{"compound": "near-interface O vacancy in HfO₂/Ge(001)", "system": "0.4 Å into the amorphous HfO2 from interface 1, the upper (001) face of Ge against HfO2, at a site bonded to 2 Ge + 1 Hf", "method": "hybrid DFT (HSE06)", "remark": "one site in one model", "net spin moment (charge state -1) [μB]": 1, "shortest distance across the vacancy, Ge-Ge (charge state -1) [Å]": 3.28, "largest Hirshfeld spin of one atom, on Ge (charge state -1) [μB]": 0.26}